Calculated properties

r2SCAN meta-GGA run on trigonal Al3Ga3P2Sb4 in P3m1, cell parameters taken from Ga3Al3As2Sb4 (remark: without LO-TO splitting) finished: top zone-centre optical mode = 405 cm-1
r2SCAN meta-GGA run on Sr2ZrTiO6 in C2/m (remark: without LO-TO splitting) finished: top zone-centre optical mode = 818 cm-1
DFT (PBEsol) run on monoclinic ordered CdSnAs0.5PSb0.5 in C2 (remark: without LO-TO splitting) finished: top zone-centre optical mode = 308 cm-1
DFT (PBEsol) run on monoclinic ordered Ba0.5Sr0.5SnTe2 in P2/m (remark: without LO-TO splitting) finished: top zone-centre optical mode = 129 cm-1